First-principles data

C15 ZrFe2 (Fd-3m, #227)
functional: WC
magnetization M: 0.95 μ_B/atom
experiment: saturation moment per atom = 1.04 μB (cubic Laves, polycrystal, 4.2 K, saturation magnetization)

Cs2Al2Se3S (Pm, #6)
functional: r2SCAN
m_e*: 0.35 m_0

Pt2Cu4Al (R3m, #160)
functional: r2SCAN
theoretical E_gap: 0.00 eV

TlKIn2O2 (Cm, #8)
functional: r2SCAN
crystal density: 6.183 g/cc
avg. NN distance r_NN: 2.415 Å
a: 12.64 Å
unit-cell edge length b: 3.445 Å
c-axis lattice parameter: 6.464 Å
∠(a, c) of the conventional cell: 105.5 deg

BaLaZnNbO6 (P1, #1), uniaxial [001] strain of -2%
functional: MACE-MPA-0 (machine-learned potential)
total energy per atom referenced to zero strain: 2.397 meV atom⁻¹
uniaxial stress (+ tensile, − compressive): -2.722 GPa

Ga7P2Bi4Sb (R3m, #160)
functional: HISS
theoretical E_gap: 0.00 eV

ZrAg3S4 (P-43m, #215)
functional: PBEsol
density of states within about 0.2 eV of the Fermi energy: 0.898 states/eV per atom
modulus of rigidity (Hill average): 10.25 GPa
Young's modulus (Voigt–Reuss–Hill average): 27.28 GPa
C11: 60.10 GPa
C12: 10.28 GPa
C44: 5.10 GPa

Sc2CoAl4Ge2 (I4/mmm, #139), (100)-plane biaxial strain: -3.6%
functional: r2SCAN-L
density of states within about 0.2 eV of the Fermi energy: 0.273 states/eV per atom

ZrNb6Au (Amm2, #38)
functional: PBEsol
volume: 17.9 Å³/atom

Na5CuO2Te (P4/mmm, #123)
functional: PBEsol
remark: without LO-TO splitting
highest Γ-point phonon frequency: 645 1/cm

L12 ScIr3, at 2 GPa
functional: HISS+SOC
theoretical E_gap: 0.00 eV

LaSH (P-6m2, #187)
functional: QSGW
theoretical E_gap: 3.38 eV